Calculated properties

Compound  Space group  Method  Static k value
Li₃Gd(BO₃)₂  P2₁/c  r2SCAN and HSE06  7.6
Rb₂ZnH₄  Pnma  DFT (r2SCAN)  6.9
Sr₃Cr(BO₃)₃  R3̄  r2SCAN+U and HSE06  9.6
IrF4  Fdd2  r2SCAN and HSE06  4.5
SrSiTeO₆  P312  DFT (r2SCAN)  8.7
KLi₄NbO₅  P1̄  DFT (r2SCAN)  11.5
CaScSi3O8(OH)  P-1  DFT (r2SCAN)  8.0
Ba₂LaWO₆  C2/m  r2SCAN+U and HSE06  32.0
YSc3O6  Ia-3  DFT (r2SCAN)  17.1
Cu2SiTe3  Cc  r2SCAN and r2SCAN+rVV10  15.6
Ba₃Te₂O₉  P6₃/mmc  DFT (r2SCAN)  15.9
Ba3ZnPtO6  R-3c  DFT (r2SCAN)  15.2